Computed values

| Crystal | Space group | Functional | Volume [Å³ per atom] |
|---|---|---|---|
| PdPtAuZn | I4/mmm | PET-OMat-S (machine-learned potential) | 15.6 |
| cubic InPd | Pm-3m, no. 221 | optB88-vdW | 18.3 |